Within DFT (LDA), NiZnGe (P4/nmm) (remark: doubtful: it includes the strain energy of another functional's geometry) is found to have a formation energy of -0.2 eV per atom. Within r2SCAN+D3(BJ), NaAlVO<sub>4</sub> (I-4, tetragonal) is found to have a formation energy of -2.6 eV per atom. Within DFT (r2SCAN), Li<sub>2</sub>Na<sub>2</sub>HfTe<sub>4</sub> (C222, orthorhombic) is found to have a formation energy of -0.9 eV per atom. Rb<sub>2</sub>AuBr (P4/mmm, tetragonal) was studied in WC, where its formation energy equals -1.0 eV per atom. Ge<sub>3</sub>Se<sub>4</sub>O<sub>2</sub> (P1, triclinic) was studied in DFT (r2SCAN), where its formation energy equals -0.6 eV per atom. La<sub>2</sub>NiZn (R3m, rhombohedral) was studied in DFT (PBEsol), where its formation energy equals -0.2 eV per atom. Within r2SCAN+D3(BJ)-ATM, CuInSe<sub>2</sub> (P-4m2, tetragonal) is found to have a formation energy of -0.5 eV per atom. Measurements on CuInSe2 (I-42d) find a formation enthalpy of -200 kJ/mol. Within r2SCAN+rVV10, Nb<sub>4</sub>Si<sub>3</sub>GeTe<sub>4</sub> (I-42m, tetragonal) (remark: doubtful: it includes the strain energy of another functional's geometry) is found to have a formation energy of -0.5 eV per atom. Ir<sub>2</sub>Si (Fm-3m, cubic) was studied in DFT (r2SCAN), where its formation energy equals -0.5 eV per atom. Mg<sub>3</sub>Te<sub>2</sub>S (Cm, monoclinic) was studied in PET-OMAD-S+D3(BJ) (machine-learned potential), where its formation energy equals -0.9 eV per atom. Within hybrid DFT (HSE06), AlSb<sub>3</sub>S<sub>2</sub>Se<sub>4</sub> (Cm, monoclinic) is found to have a formation energy of -0.4 eV per atom. Ta3NbW2Mo2 (I4mm) was studied in DFT (r2SCAN), where its formation energy equals -0.1 eV per atom. Within DFT (r2SCAN), In<sub>2</sub>Ga<sub>3</sub>AlP<sub>2</sub>As<sub>4</sub> (P1, triclinic) is found to have a formation energy of -0.5 eV per atom. η-Hf<sub>3</sub>N<sub>2</sub> was studied in DFT (PBEsol) (remark: doubtful: two programs disagree under PBEsol), where its formation energy equals -1.6 eV per atom. KAgCdSeS (P-1, triclinic) was studied in r2SCAN+D4 (remark: doubtful: it includes the strain energy of another functional's geometry), where its formation energy equals -0.8 eV per atom. Within HSE06+D3(BJ), β-V<sub>2</sub>O<sub>5</sub> is found to have a formation energy of -2.2 eV per atom. Experimentally, V2O5 (Pmmn) has a formation enthalpy of -1600 kJ/mol (298 K). Within hybrid DFT (HSE06), Ir<sub>2</sub>PtCuAl<sub>2</sub> (C2, monoclinic) is found to have a formation energy of -0.6 eV per atom. Within mBEEF, NbPd<sub>2</sub>Zn<sub>3</sub> (P4mm, tetragonal) (remark: doubtful: it includes the strain energy of another functional's geometry) is found to have a formation energy of -0.3 eV per atom. SrZnP (C2/m, monoclinic) was studied in DFT (PBEsol), where its formation energy equals -0.8 eV per atom. Within hybrid DFT (HSE06), CaMoO4 (P2/c) is found to have a formation energy of -2.5 eV per atom. In experiments on CaMoO4 (I41/a), the formation enthalpy is -1541.4 kJ/mol, or -2.6626 eV/atom (single crystal, 298 K). Within DFT (LDA), V<sub>2</sub>CoC (R3m, rhombohedral) (remark: doubtful: it includes the strain energy of another functional's geometry) is found to have a formation energy of -0.3 eV per atom. Within DFT (r2SCAN), TiCu<sub>2</sub>Al (P6<sub>3</sub>/mmc, hexagonal) is found to have a formation energy of -0.3 eV per atom. Within DFT (LDA), Au<sub>2</sub>GeSiS<sub>4</sub> (Fmm2, orthorhombic) (remark: doubtful: it includes the strain energy of another functional's geometry) is found to have a formation energy of -0.2 eV per atom. orthorhombic KCN (Pmmn, orthorhombic) was studied in hybrid DFT (HSE06), where its formation energy equals -0.3 eV per atom. As measured, KCN (Fm-3m) has a formation enthalpy of -113 kJ/mol (298 K). Zr<sub>6</sub>Ge<sub>2</sub>Al (P-62m, hexagonal) was studied in DFT (PBEsol), where its formation energy equals -0.6 eV per atom. Within DFT (PBEsol), Mn<sub>3</sub>Sn (P4mm, tetragonal) is found to have a formation energy of 0.1 eV per atom. Hf<sub>4</sub>Nb<sub>4</sub>InSn (Cmmm, orthorhombic) was studied in DFT (r2SCAN), where its formation energy equals -0.2 eV per atom. Within AM05, BaSO<sub>4</sub> (I4<sub>1</sub>/amd, tetragonal) (remark: doubtful: it includes the strain energy of another functional's geometry) is found to have a formation energy of -2.1 eV per atom. When BaSO4 (baryte, Pnma) is measured, the formation enthalpy is -1473.2 kJ/mol, or -2.5448 eV/atom. Within DFT (r2SCAN), LaAgNiZn (R3m) is found to have a formation energy of -0.2 eV per atom. Ti<sub>6</sub>SiAs (Pm-3, cubic) was studied in DFT (PBEsol), where its formation energy equals -0.5 eV per atom. Ba<sub>2</sub>ZnSeO<sub>6</sub> (Fm-3m, cubic) was studied in RPA@r2SCAN (remark: doubtful: it includes the strain energy of another functional's geometry), where its formation energy equals -2.0 eV per atom. Ga2SeS (P1) was studied in DFT (LDA), where its formation energy equals -0.6 eV per atom.